According to DFT (r2SCAN), a Zn atom (bonded to 5 O; 3.95 Å from the defect) at interstitial H (charge -1; as a hydroxyl; nearest metals Ga at 2.7 Å, In at 2.8 Å, In at 2.8 Å, Zn at 2.9 Å and In at 2.9 Å) in am-InGaZnO4 (remark: not checked against measurements; a learned potential made the glass; it may ionize in a larger cell; metals trap two of the electrons, and in HSE06 such forms are almost never as stable as charge +1; without the cell's charged background, about 0.2 eV higher per unit of positive charge; with the core hole its sign may differ) has a Zn 1s binding energy shift without final-state effects, relative to the Zn average in the defect-free film of 0.20 eV and an initial-state contribution to the Zn 1s binding energy shift, referenced to the same atom with no defect present of -0.07 eV.